At the r2SCAN meta-GGA level, the bcc W Σ13 (510)[001] symmetric tilt grain boundary containing N (Γ = 1/0.77 atoms/nm²) (remark: not checked against measurements) shows a FS segregation energy with the solute in its most stable site on either fracture surface, interstitial site in bulk W as zero (negative = bound) of -4.00 eV. According to r2SCAN meta-GGA, H at the W(001)/TiN(001) coincidence interface (one solute per 0.80 nm² of interface, lattice-matched at 8:9 surface cells with a 45° twist, mismatch strain of -0.2% and -0.2% taken up by TiN) (remark: not checked against measurements; an idealized interface, with no sites tried inside the TiN) has a fracture-surface segregation energy of an interstitial solute relative to bulk W, solute on the TiN side (negative if bound) of -0.72 eV.